Calculated properties

[GGA-PBEsol] Nb2Cr2C3 (C2/m), (201) surface, no spin: WF = 4.0 eV
[r²SCAN] Sc5BSe4 (No. 87): K0 = 84 GPa
[r2SCAN+U] NaGdTiO4 (No. 57): largest site-resolved magnetic moment = 6.83 μB, saturation magnetization = 0.00 T, magnetic energy difference ΔE = E_other − EFM (lowest-energy other order) = -3 meV per magnetic atom
[r²SCAN] Mg6MnO8 (Fm-3m), (100) surface: H adsorption energy at an anion site = -0.50 eV